DFT results

According to r²SCAN, Se on O's site in bixbyite In2O3 [Ia-3] (charge +2) has a Bader charge on a single In atom at 3.3 Å from the defect centre of 1.94 e, an average partial charge from Bader analysis of 2 oxygen atoms 3.3 Å away from the defect center of -1.27 e, a Bader charge on a single In atom at 3.4 Å from the defect centre of 1.94 e, an average partial charge from Bader analysis of 2 oxygen atoms 3.4 Å away from the defect center of -1.27 e, a Bader charge on a single O atom at 3.5 Å from the defect centre of -1.27 e and a Bader charge on a single O atom at 3.9 Å from the defect centre of -1.26 e.